Computed values

AM05 run on Ba10As5ClBr4 in R-3m finished: calculated band gap = 1.46 eV
mBJ run on YSc5N6 in Pmmm, (001) in-plane biaxial strain of -3% finished: calculated band gap = 0.77 eV
HSE06@PBE run on YLuO3 in P3m1 finished: calculated band gap = 5.80 eV
GGA-PBE run on ordered In0.5Al0.5P0.5As0.5 in Pmm2 finished: calculated band gap = 1.09 eV